Simulation summary

rupture of the Si–N linkage upon H2PO4⁻ attack on Si(NHSiH3)(NH2)2–NHSiH3 (a molecular model of silicon nitride) in aqueous media, 1 M etchant, 3 more waters treated explicitly, associative channel
functional: ωB97M-V/SMD//B3LYP-D4
remark: this method missed its lab check; the change with temperature is unreliable; ωB97M-V's Si-N barriers are far below those from measured etch rates
Gibbs free energy barrier at 80 °C (largest rise from the reactants or any preceding minimum): 44.0 kJ mol⁻¹
log10 of the per-bond transition state theory rate in s⁻¹ at 80 °C in 1 M etchant: 6.4
Gibbs free energy barrier at 160 °C (largest rise from the reactants or any preceding minimum): 60.9 kJ mol⁻¹
log10 of the per-bond transition state theory rate in s⁻¹ at 160 °C in 1 M etchant: 5.6

Re [P63/mmc], free-standing 1.34 nm thick (0001) film, 6 atomic layers
functional: r²SCAN
remark: this method missed its lab check on elements' work functions
work function Φ: 4.97 eV

hydroxylated m-ZrO2(001) (7.5 bridging OH/nm²) after adsorption of 0.9 HCl/nm², removal of one surface atom as H2O(g), surface unit cell of 1.07 nm²
functional: rev-vdW-DF2//r²SCAN+rVV10
remark: not checked against measurements; an upper bound
minimum removal energy over the sites sampled, any ligands coming from the surface: 1.61 eV

one H2 molecule on free-standing monolayer 1H-MoS2 with a vacancy of one Mo and all its six S neighbours, at its physisorption site
functional: rev-vdW-DF2 on r²SCAN+rVV10 geometries
remark: the molecule can also react with the sheet
magnetic moment from the integrated net spin density: 6 μB

monoclinic HfO2 [P21/c], Sr on Hf's site next to W on Hf's site, charge -2, spin 1, about C1 symmetry
functional: DD-PBE0 on HSE06 geometries
total net spin on hafnium atoms: 0.08 electrons
total net spin on oxygen atoms: 0.45 electrons
total net spin on strontium atoms: 0.00 electrons
total net spin on tungsten atoms: 1.47 electrons

diamond cubic Si [Fd-3m], In on Si's site next to Se on Si's site, charge 0, spin 1/2, about C3v symmetry, nucleus: Se with 3 Si at 2.48 Å and 1 In at 2.74 Å, part of the defect, 2.48 Å from the atom with the most spin
functional: PBEsol on HSE06 geometries
remark: probably depends on the cell's size; the isotropic part lacks core polarization; in a test radical the isotropic part was over 25% off the all-electron value
Fermi contact hyperfine parameter a of ⁷⁷Se: 1021 MHz
uniaxial hyperfine parameter (A∥ − A_iso)/2 of selenium-77: 7.09 MHz

the aqueous cleavage of the Zr-O bond of Zr(OH)F2-OZr(OH)3 (a cluster model of ZrO2) by H3PO4, 3 further explicit waters, etchant at 1 mol/L, a path on which the metal first binds the new group
functional: PBE0-D3(BJ)/SMD//B3LYP-D4
remark: this method missed its lab check; includes the metal's uptake of water; the metal may hold too few waters; forms with a further bridge, which can be much lower, were left out
Gibbs energy change ΔG for forming the prereaction complex from the separated reactants at 25 °C: -89.5 kJ mol⁻¹
relative Gibbs energy of TS1 (Zr-O formation, 25 °C, separated reactants taken as zero): -79.9 kJ mol⁻¹
relative Gibbs energy of intermediate 1 (bond intact, new group other than H2O on the metal center, 25 °C, separated reactants = 0): -123.0 kJ mol⁻¹
Gibbs energy ΔG of transition state 2 (transfer of hydrogen) relative to the infinitely separated reactants at 25 °C: -98.6 kJ mol⁻¹
relative free energy of the bond-intact second intermediate bearing a new non-aqua ligand on the metal (25 °C, sum of isolated reactants set to zero): -111.9 kJ mol⁻¹
relative Gibbs energy of the third transition state (Zr-O bond formation, 25 °C, separated reactants = 0): -86.6 kJ mol⁻¹

bare tetragonal SrTiO3(001), TiO2-ended, etch step *TiCl + HCl(g) → *TiCl-Cl + H (on 1 O) (HCl splitting its H-Cl bond; once the site has reacted with 1 HCl), 1.21 nm² cell
functional: HSE06-D3(BJ)//r²SCAN+rVV10
remark: not checked against measurements; a higher saddle may lie on the way; other bonds change too; the product isn't quite the equation's; the saddle covers only a later part of the step; the saddle covers only part of the step; the saddle may be that of another motion
Eb,rev: 1.28 eV